First-principles data

## PtNi4 (I4/m)
MACE-MPA-0 (machine-learned potential) results
average volume per atom: 12.0 Å3/atom

## Zn4SSe3 (Pc)
HSE06 results
E_form: -0.88 eV atom⁻¹

## Zn4NiCuGa2 (P4/mmm)
r²SCAN results
E_form: 0.00 eV atom⁻¹

## CaOsPtSi2 (I-4m2)
PBEsol results
average volume per atom: 16.7 Å3/atom